First-principles data

## HfSnTeSSe₂, atomically thin sheet
WC results
remark: doubtful: it includes the strain energy of another functional's geometry
E_mix (reference: HfSnS₂Se₂ and HfSnTe₂Se₂ sheets of the same type): 4.328 meV/atom